Simulation summary

GW (G0W0@r2SCAN) predicts that AsCs2PSi [Ima2] has a calculated Eg of 2.30 eV. vdW-DF3-opt1 predicts that Cu3Au-type Ir3Ti ((111) in-plane biaxial strain of +2%) (remark: without LO-TO splitting) has an ω_max(Γ) of 210 1/cm. r2SCAN gives TiNiCuSi2 [I-4m2] (on the lattice of ZrNiCuSi2) a mean nearest-neighbor separation of 2.406 angstrom and a mean distance d_avg of the 16 nearest atoms from the Ti site of 2.991 angstrom. PBEsol gives MgSTe4Zn4 [I-4] a wavenumber of the lowest-lying optical phonon at the Brillouin zone centre (negative if imaginary) of 60.85 1/cm, an average ε∞ of 7.912 and a directionally averaged long-wavelength refractive index of 2.813. When unstrained MnCoGe (Ni2In type, P63/mmc) is measured, the saturation moment per atom is 0.92 μB. PBEsol gives hexagonal MnCoGe [P63/mmc] (+3% uniaxial strain along [11-20]) a total magnetic moment per atom of 0.94 Bohr magnetons per atom. MS-PBEl predicts that the tin germanide Sn3Ge7 [R3m] has a calculated Eg of 0.00 eV. SG4 gives the titanium zinc carbide Ti3ZnC [Pm-3m] a bulk modulus B of 161 GPa. PBEsol gives the sodium lutetium chloride Na3LuCl6 [R3] (remark: without LO-TO splitting) an ω_max(Γ) of 267 1/cm.